First-principles data

an O vacancy in amorphous InGaZnO4 (cooled at 3 K/ps), 168-atom sample no. 4 / HSE06 (relaxed in HSE06) (remark: a learned potential made the glass; not checked against measurements; the RPA puts such levels lower in energy) / E<sub>C</sub> − ε(+2/0) with each charge state at its lowest-energy site: -0.47 eV
reaction Rh(acac)(CO)2* + O* → Rh(CO)2* + CH3C(O)2CHC(CH3)O* on Rh(111) precovered with 7.6 O per nm², 1.57 nm² cell, acac: acetylacetonate / harmonic transition-state theory on RPBE//rev-vdW-DF2 (remark: the layer rearranges into a higher form than its reference, and a lower one may exist; the search may have missed a lower arrangement of the layer; the barrier may be too low, as DFT didn't follow the whole path; DFT didn't follow the whole path; may be too fast, as any rise to the separated fragments isn't counted) / log10 k<sub>fwd</sub> (s⁻¹ per site, unit coverages) at 200 °C: -7.7 / log10 k<sub>fwd</sub> (s⁻¹ per site, unit coverages) at 300 °C: -4.0 / log10 k<sub>fwd</sub> (s⁻¹ per site, unit coverages) at 400 °C: -1.4
wurtzite AlN doped with 4.17% Dy on the cation sites, fully relaxed, one Al<sub>46</sub>Dy<sub>2</sub>N<sub>48</sub> SQS, lowest unconstrained polarization switching pathway found for 48 f.u. / LDA (remark: not checked against measurements) / polarization switching barrier: 85.7 meV per formula unit
monoclinic HfO2 (P21/c), Al on Hf's site next to F on O's site, in its lowest form at each charge / DD-r2SCAN (remark: not checked against measurements) / defect relaxation volume for q = 0: -2.7 Å^3 / biaxial strain coefficient of the formation energy, (001) plane, tensile strain positive, charge state q = 0: 143 meV/% / slope of defect formation energy vs. axial tensile strain, uniaxial stress in the [100] direction, q = 0: 15 meV/%
vacant O site in a stack of non-crystalline SiO<sub>2</sub> between TaN(001) contacts with 4.0×10¹⁴ more O atoms per cm², site in the amorphous SiO<sub>2</sub> film with 2 Si bonds, 3.9 Å from the electrode's outermost plane at interface 2, 8.0×10¹³ cm⁻² / r2SCAN (remark: one site in one model; in the electrode's N vacancy, the O ends in a void beside the site; not checked against measurements) / energy change on transferring O from this site to an interstitial site within the gate metal (negative if favorable): 3.15 eV / ΔE(O at this site + existing V_N in electrode → O on the N site), negative if downhill: 3.05 eV
a-In–Ga–Zn–O with cation ratio In:Ga:Zn = 1:2:1, O atom (bonded to 2 Ga and 1 Zn; 2.87 Å from the defect) at an O vacancy holding one H (charge +1; as H on metal; the missing O was bonded to 1 Ga and 3 Zn; nearest metals Zn at 1.7 Å, Zn at 1.9 Å, Zn at 2.1 Å, Ga at 2.7 Å and In at 3.5 Å) / r2SCAN (remark: such values missed their lab check; a learned potential made the glass) / ¹⁷O quadrupolar coupling constant C_Q: 5.34 MHz / η<sub>Q</sub>: 0.54
the aqueous cleavage of the Si-Si bond of Si(SiH3)(SnH3)(OH)-SiH3 (a cluster model of SiGeSn) by HF2⁻, 3 further explicit waters, etchant at 1 mol/L, associative path / r2SCAN-D4/SMD//B3LYP-D4 (remark: this method missed its lab check) / complexation free energy at 25 °C (reactant complex minus separated reactants): 11.9 kJ/mol / activation free energy from the separated reactants to the first transition state (Si–F bond formation) at 25 °C: 51.0 kJ/mol / ΔG of the adduct intermediate with respect to the separate reactants at 25 °C: 21.9 kJ/mol / free energy of the second transition state (Si–Si bond breaking, 2 hydrogen transfers) with respect to the isolated reactants at 25 °C: 89.7 kJ/mol / Gibbs free energy of the product complex relative to the separated reactants at 25 °C: -75.7 kJ/mol
the gas-phase dissociative electron attachment e⁻ + CFCl3 → CFCl2⁻ + Cl / B2GP-PLYP-D3(BJ)//ωB97X-D3(BJ) (remark: not checked against measurements) / thermochemical reaction threshold ΔE(0 K): 1.12 eV
CsCl-type RuAl / RPBE (remark: not checked against measurements) / squared Drude plasma energy: 57.3 eV²
BaCuBi (P63/mmc), r2SCAN structure / LAK (remark: without dispersion, so weakly bound layers or chains may lie too far apart; its Fermi surface is small, so slight doping could change this greatly; it has a gap, or nearly one, in some functional, so may be no metal) / ρ₀λ product along a (constant mean free path approximation): 1060 ×10⁻¹⁶ Ω m² / (ρ₀λ)_c, constant mean free path: 2510 ×10⁻¹⁶ Ω m² / ρλ product (constant mean free path, from the direction-averaged conductivity): 1310 ×10⁻¹⁶ Ω m²
gas-phase reaction SnCl3(NEt2) → SnCl2(NEt2) + Cl / r2SCAN-D4//PBE0-D3(BJ) / bond dissociation enthalpy, ΔH_298: 312.4 kJ/mol
bare rutile SnO2(110), reaction MoO2Cl2 → MoO2Cl* + Cl* (dissociative adsorption), 1.29 nm² surface cell / HSE06-D3(BJ)//r2SCAN+rVV10 (remark: not checked against measurements; sensitive to the slab's thickness) / adsorption energy prior to reaction, negative for binding: -2.13 eV / product energy referenced to the separated reactants: -2.67 eV / energy of the product at the best site found, relative to the separated reactants: -3.41 eV
4H-SiC, pair made of oxygen at an interstitial site and a phosphorus atom occupying a silicon lattice site, most stable configuration of each charge state / HSE06 (remark: not checked against measurements) / ΔE<sub>f</sub> (q = +1, E<sub>F</sub> = E<sub>VBM</sub>) at a hydrostatic volume change ΔV/V<sub>0</sub> = -1.5%: 157 meV / ΔE<sub>f</sub> (q = +1, E<sub>F</sub> = E<sub>VBM</sub>) at a hydrostatic volume change ΔV/V<sub>0</sub> = +1.5%: -152 meV / change in defect formation energy at -2% biaxial strain in the (001) plane for charge state +1, with the Fermi level at the VBM: 32 meV / change in defect formation energy at +2% biaxial strain in the (001) plane for charge state +1, with the Fermi level at the VBM: 105 meV / ΔE<sub>form</sub> (-1% strain, uniaxial stress ∥ [100], q = +1, E<sub>F</sub> at VBM, most stable orientation): 30 meV / ΔE<sub>form</sub> (+1% strain, uniaxial stress ∥ [100], q = +1, E<sub>F</sub> at VBM, most stable orientation): 18 meV
CHNH* → CNH* + H* on the Mo/N-terminated β-Mo<sub>2</sub>N(001) surface / optB88-vdW//rev-vdW-DF2 (remark: the same calculation in rev-vdW-DF2 missed its lab check) / barrier height from the adsorbed reactant to the transition state: 0.65 eV
clean vicinal Si(001)-2×1 with rebonded SB steps, reaction SiH4(g) → SiH3* + H* (dissociative adsorption) at two neighbouring rebonded atoms at a step's foot (bare Si and bare Si), 4.73 nm² surface cell / HSE06-D3(BJ)//r2SCAN+rVV10 (remark: r2SCAN+rVV10 missed its lab check on barriers; a structure isn't fully relaxed; the steps were kept buckled, though a level form with spins is lower in some methods) / reverse reaction barrier: 2.12 eV
bixbyite In<sub>2</sub>O<sub>3</sub> (Ia-3), pair made of a tungsten atom occupying an indium lattice site and a carbon atom occupying an oxygen lattice site, charge +1, C1 symmetry, local vibrational mode: the highest of 2, mainly a stretch of W-C / HSE06 at r2SCAN's lattice (remark: its lab check passed, but had no case like this) / harmonic frequency: 1024 cm-1
decomposition of surface-bound CH3C(O)CHCCHC to surface-bound CH2C(O)CHCCHC and hydrogen adatom on Ir(111) / harmonic transition-state theory on RPBE//rev-vdW-DF2 / lg(k<sub>fwd</sub>/s⁻¹) at 200 °C: 1.5 / lg(k<sub>fwd</sub>/s⁻¹) at 300 °C: 3.4 / lg(k<sub>fwd</sub>/s⁻¹) at 400 °C: 4.7 / log10(k<sub>rev</sub>/s⁻¹) at 300 °C, per site at unit coverages: 5.1
AlN (P63mc), ordered alloy with Si on 1 of 8 Al sites, wurtzite structure, neutral Al7SiN8 cell of symmetry P3m1, in tension along [0001], other stresses relaxed / r2SCAN (remark: run without spin, though a magnetic state lies lower at the highest stress) / lateral strain normal to both the tensile axis and [2-1-10] at 1% elongation: -0.2 % / lateral strain normal to both the tensile axis and [2-1-10] at 2.5% elongation: -0.6 % / lateral strain normal to both the tensile axis and [2-1-10] at 5% elongation: -1.0 % / lateral strain normal to both the tensile axis and [2-1-10] at 7.5% elongation: -1.4 % / lateral strain normal to both the tensile axis and [2-1-10] at 10% elongation: -1.6 % / lateral strain normal to both the tensile axis and [2-1-10] at 12.5% elongation: -1.8 %
amorphous SiO<sub>2</sub> slab bearing 4.1 OH per square nanometer of surface, gain peak (mostly the antisymmetric deformation of CH3 bonded to Si) in the infrared difference spectrum (after less before, reacting groups only, field normal to the surface, 20 cm-1 line width) of the step O-H* + SiMe3(NMe2) → O-SiMe2(NMe2)* + CH4, cell area 1.5 nm² / r2SCAN+rVV10 (remark: not checked against measurements; one small patch, and a learned potential made the glass; noisy force constants; the product may have lower forms) / IR intensity gain per cell, expressed as a single line of equal peak height: 8.8 km/mol
dipolar dissociation (DD) channel e⁻ + CI<sub>4</sub> → I⁻ + [CI<sub>3</sub>]⁺ + e⁻ (gas phase) / r2SCAN-D4//ωB97X-D3(BJ) (remark: not checked against measurements) / thermochemical reaction threshold ΔE(0 K): 5.76 eV
SiH2(NEt2)2 adsorbed on Mo(110), with half a layer of O in threefold hollows (2×1), coverage 0.55 per nm², reacted: split into SiC8H21N2 (on O) and H (on Mo), 1 Si-H bond opened / vdW-DF2 (remark: not checked against measurements; other products may be lower) / reaction energy for chemisorption from the gas, with reaction at the surface (negative = exothermic): -1.63 eV
AlHI2 adsorbed on Al-terminated θ-CuAl2(001) / optB88-vdW//rev-vdW-DF2 (remark: the same calculation in rev-vdW-DF2 missed its lab check on binding energies) / harmonic-oscillator adsorption free energy at 10 Pa, 200 °C: -0.70 eV / harmonic-oscillator adsorption free energy at 10 Pa, 300 °C: -0.43 eV / harmonic-oscillator adsorption free energy at 10 Pa, 400 °C: -0.16 eV
gas-phase reaction HfCl4 + SiH3OH → Hf(OSiH3)Cl3 + HCl, second reactant: a molecular model of a lone silanol, in its smallest model; surface modeled: silica / r2SCAN-D4//ωB97X-D3(BJ) (remark: not checked against measurements; the saddle lies below the separated products) / singlet TS enthalpy relative to isolated reactants (T = 298 K): -14.3 kJ/mol
gaseous PH(CF3)⁻, singlet, anion of: hydrido(trifluoromethyl)phosphorus / ωB97X-D3(BJ) / zero point energy (ZPE): 0.582 eV / lowest normal-mode frequency (harmonic): 208 cm-1 / harmonic wavenumber of the highest-frequency mode: 2372 cm-1
one Mo-for-Si substitution 0.5 Å deep in tetragonal MoSi<sub>2</sub>(112) with Si termination / rev-vdW-DF2 (remark: this method missed its lab check on pure metals; metastable, as a structure with a displaced host atom lies lower) / Mo_Si defect formation energy with chemical potentials from solid Mo and solid Si: 1.78 eV / E<sub>seg</sub> (vs. equivalent site 4.4 Å deep, negative when this site is preferred): -0.45 eV
the gas-phase dissociation IrCl(PF3) → IrCl + PF3 / r2SCAN-D4//ωB97X-D3(BJ) (remark: not checked against measurements) / 0 K bond dissociation energy: 2.61 eV
Ba–Ir pair (neutral atoms, isolated), vs. E<sub>cm</sub>, classical scattering on the repulsive part of V(r), lowest state found / scalar-relativistic PBE0 (remark: not checked against measurements) / MTCS at 100 eV: 5.53 Å² / MTCS at 300 eV: 3.78 Å² / MTCS at 1000 eV: 2.25 Å² / MTCS at 3000 eV: 1.27 Å²
TiN (Fm-3m), vacancy-mediated palladium diffusion, replacing nitrogen, with a nitrogen-site vacancy as its partner / r2SCAN / magnetic moment of Pd in the lowest-energy state: 0.0 μB / defect relaxation volume in the ground state: 13.7 Å^3 / d<sub>min</sub>(Pd-Ti) in the lowest-energy configuration: 2.35 angstrom / d<sub>min</sub>(Pd-N) in the lowest-energy configuration: 3.00 angstrom
bare Ru(0001) surface, surface Ru atom (bonded to 9 Ru, and to C of the adsorbate; level with the adsorbate-free surface's top heavy atom; one of 3 alike) beside the adsorbed product of the step Ru(dmbd)(CO)3 → C9H9O3Ru* + H* (Ru(dmbd)(CO)3 dissociates at a C-H bond of one of the diene's methyls; dmbd = 2,3-dimethylbutadiene), coverage 0.99 × 10¹⁴ cm⁻² / r2SCAN ΔSCF on r2SCAN+rVV10 geometries (remark: its lab check passed, but had no case like this; the product may have lower forms) / Ru 3d5/2 binding energy (referenced to the Fermi level, calibrated to one measured line): 279.71 eV / XPS chemical shift of Ru 3d5/2 from the substrate component: -0.28 eV / initial-state term of ΔE<sub>B</sub>(Ru 3d5/2) relative to the substrate line: -0.25 eV / final-state term of ΔE<sub>B</sub>(Ru 3d5/2) relative to the substrate peak: -0.03 eV
gaseous Pt(CO)2(OH2)⁺, doublet, cation of: aquadicarbonylplatinum / ωB97X-D3(BJ) (remark: a structure keeps a stray imaginary mode) / Hirshfeld spin pop. per CO ligand (max): 0.13 / Hirshfeld spin population on the aqua ligand: 0.04
InP, boron atom occupying a phosphorus lattice site, charge state -2 / r2SCAN / separation between the boron atom and each of its 4 nearest indium atoms: 2.26 angstrom / B–In bond-stretching force constant (4 nearest In neighbours): 7.4 eV/Å²
amorphous Ta<sub>2</sub>O<sub>5</sub> surface bearing 4.7 OH groups per nm², bis(ethylbenzene)molybdenum adsorbed, supercell area 1.27 nm², p<sub>gas</sub> = 10 Pa / transition-state theory on rev-vdW-DF2//r2SCAN+rVV10 (remark: not checked against measurements; crowded by its periodic images; one patch of a glass that a learned potential made; the slab has a lower form) / log10 of the fractional coverage of physisorbed or chemisorbed intact molecules in equilibrium with the gas at 250 °C, not counting reactions: -4.2